## polar orthorhombic ZrO$_{2}$ (S.G. 29, Pca21), 1.56% O site vacancies, uncompensated, (111) film strained +2% biaxially, Zr$_{32}$O$_{63}$ model cell, polarization reversed uniformly by way of the tetragonal structure
LDA results
remark: not checked against measurements
barrier height for polarization switching: 30.0 meV per formula unit
energy difference between the reversed and initial states at fixed dopant positions: 2.1 meV per formula unit
half the switched polarization along c: 52.3 μC cm⁻²

## Ge-Si bond breaking by F⁻(aq) in SiGe modeled as a Ge(SiH$_{3}$)(OH)F-SiH$_{3}$ cluster, microsolvated by 3 extra waters, 1 mol/L etchant, associative route
ωB97M-V/SMD//B3LYP-D4 results
remark: this method missed its lab check; no saddle was found, so a constrained structure stands in for it
Gibbs free energy of the first transition state (Ge-F bond formation) relative to the separated reactants at 25 °C: 39.9 kJ mol⁻¹

## NbSi$_{2}$ (niobium disilicide) (space group P6$_{2}$22), Au diffusing by the vacancy mechanism, Nb-site substitutional–vacancy pair, vacancy also on the Nb site
PBEsol on r2SCAN geometries results
remark: not checked against measurements; an upper bound; activation energies built on it missed their lab check
activation energy for migration in the [001] direction: 5.10 eV
upper bound on the migration barrier for three-dimensional diffusion: 5.44 eV
E$_{saddle}$,max (solute hops) − E$_{min}$ (solute–vacancy pair): 1.27 eV

## bixbyite diindium trioxide, Zr-on-In substitution neighboring the O self-interstitial, energetically preferred configuration in each charge state
HSE06 results
remark: not checked against measurements
ΔE$_{form}$ at ε$_{vol}$ = -1.5% (hydrostatic), q = +1, E$_{F}$ at VBM: 116 meV
ΔE$_{form}$ at ε$_{vol}$ = +1.5% (hydrostatic), q = +1, E$_{F}$ at VBM: -110 meV
change in defect formation energy at -2% biaxial strain in the (001) plane, most favorable orientation, charge state +1, Fermi level at the VBM: 142 meV
change in defect formation energy at +2% biaxial strain in the (001) plane, most favorable orientation, charge state +1, Fermi level at the VBM: -151 meV
E$_{form}$(ε = -1%) − E$_{form}$(ε = 0), uniaxial σ ∥ [110], q = +1, E$_{F}$ = E$_{V}$, lowest-energy orientation: 14 meV
E$_{form}$(ε = +1%) − E$_{form}$(ε = 0), uniaxial σ ∥ [110], q = +1, E$_{F}$ = E$_{V}$, lowest-energy orientation: -48 meV

## a-GaZnO (Ga:Zn = 2:1), Zn atom (bonded to 4 O; 3.27 Å from the defect) at an O vacancy (charge 0; the missing O was bonded to 2 Ga and 1 Zn; nearest metals Ga at 1.5 Å, Ga at 1.6 Å, Zn at 3.3 Å, Ga at 3.3 Å and Ga at 3.5 Å)
r2SCAN results
remark: such values missed their lab check; a learned potential made the glass
electric quadrupole interaction constant C_Q(⁶⁷Zn): 19.0 MHz
quadrupolar asymmetry parameter η$_{Q}$: 0.48

## Mo$_{3}$Si (trimolybdenum silicide) (space group Pm$\bar{3}$n), Cr diffusing by the vacancy mechanism, Mo-site species + V_Mo pair, chemical-potential range cut off by elemental precipitation or spontaneous vacancies, stability against other compounds not imposed
RPBE on r2SCAN geometries results
remark: the same calculation in r2SCAN missed its lab check; diffusion in real samples may be far faster
activation energy of diffusion with equilibrium vacancies, Mo-rich: 4.45 eV
activation energy of diffusion with equilibrium vacancies, Si-rich: 4.04 eV

## the reaction CH3CH2OH* → CH2CH2OH* + H* on Rh(111) precovered with 1.9 (Cp) per nm², 1.57 nm² cell
harmonic transition-state theory on optB88-vdW//rev-vdW-DF2 results
remark: the same calculation in rev-vdW-DF2 missed its lab check on clean surfaces' barriers; any barrier to entering the layer is left out
log10 of the reactive sticking coefficient at 300 °C, neglecting site blocking by the layer: -4.4

## fivefold-coordinated site on the α-AlF$_{3}$ (01$\bar{1}$2) surface, reaction Al(acnac)2* + F* → Al vacancy + AlF(acnac)2(g) (acnac = 4-iminopent-2-en-2-olate) at a top Al atom (originally bonded to 5 F), surface unit cell of 1.92 nm²
RPBE//r2SCAN+rVV10 results
remark: not checked against measurements; a state may be metastable
desorption energy of the etching product: 0.91 eV

## α-cristobalite SiO2(101) with 4.9 single silanols per nm², band of the bend of NH bonded to C and Hf (mixed with the rock of CH3 bonded to N; the higher in wavenumber of 2 such; one mode per cell) at the reacting site after the step O-HfCl3* + MeNH2 → O-HfCl2(NHMe)* + HCl (earlier: HfCl4 binds at O-H and loses Cl as HCl), 1.6 nm² cell
PBEsol results
remark: such values missed their lab check in r2SCAN+rVV10; another conformer than in r2SCAN+rVV10; the product may have lower forms
harmonic vibrational frequency: 1297 cm^-1

## corundum (aluminum(III) oxide), Re-on-Al substitution, charge +1, spin 3/2, about C3 symmetry, nucleus: Al with 6 O at 1.85 to 1.98 Å, 3.53 Å from the atom with the most spin, mean of 3 alike
HSE06 results
remark: the isotropic part lacks core polarization
²⁷Al principal hyperfine constant A$_{ii}$ (smallest in magnitude): 2.77 MHz
intermediate-magnitude principal value of the ²⁷Al hyperfine tensor: 2.85 MHz
principal ²⁷Al hyperfine coupling of largest magnitude: 4.71 MHz

## Co (cobalt metal) (space group P6$_{3}$/mmc), C–vacancy complex, ferromagnetic, C coordinated by 5 Co, including the vacancy formation energy, referenced to CH$_{4}$ with H$_{2}$ released
RPBE results
remark: not checked against measurements
heat of solution without zero-point correction: 3.74 eV
dissolution energy including zero-point vibrational energy: 3.19 eV

## the gas-phase oxidative addition Pt(CH2CHCH2)2 + SiHCl3 → PtH(CH2CHCH2)2(SiCl3)
PW6B95-D3(BJ)//ωB97X-D3(BJ) results
remark: the same calculation in ωB97M-V missed its lab check on transition metals' reaction enthalpies
enthalpy change from reactants to products at 298 K: -36.8 kJ mol⁻¹

## bare ($\bar{1}$11) surface of the monoclinic polymorph of HfO$_{2}$, ordered monolayer of the thiol C6HF5S (R-SH → RS* + H*, R = pentafluorophenyl, H* on a surface anion), packing density 3.44 molecules/nm², 3 per supercell
BEEF-vdW on rev-vdW-DF2 geometries results
remark: not checked against measurements; protons moved, so the layer isn't quite the equation's product
reaction energy per molecule relative to the uncoated surface and gas-phase molecules (negative = favorable): -1.21 eV

## antiferrodistortive strontium titanium trioxide, Hg-on-Ti substitution, net spin moment: 1 μB for charge +1, 0 μB for charge 0, metastable defect configuration for charge +1
DD-r2SCAN results
remark: one charge is never the lowest (negative U); depends on the cell's size; may include a distortion of the host itself; such values missed their lab check
photoluminescence linewidth at 0 K for recombination of a conduction-band electron with the defect in charge state +1: 0.50 eV

## chlorine interstitial (Cl_i) in a-In-Ga-Zn-O with In:Ga:Zn = 1:1:2, electron chemical potential at the CBM, ½Cl$_{2}$ as the reservoir
HSE06 (relaxed in HSE06) results
remark: a learned potential made the glass; not checked against measurements
σ(E$_{f}$) over sites, q = -1: 0.38 eV

## oxygen vacancy with 2 incorporated hydrogen atoms near the interface of amorphous HfO$_{2}$ on amorphous SiO$_{2}$, d$_{int}$ = 2.7 Å (in a-HfO$_{2}$, from interface #1)
HISS results
remark: one site in one model; includes a wider rearrangement of the stack; a lower structure may be missing; not checked against measurements
total binding energy with respect to 2 isolated H atoms (positive = stable), with the charge state held at +2: 4.91 eV
binding energy of 2 H relative to free atoms (positive = bound), with the Fermi level at midgap of amorphous HfO$_{2}$: 4.91 eV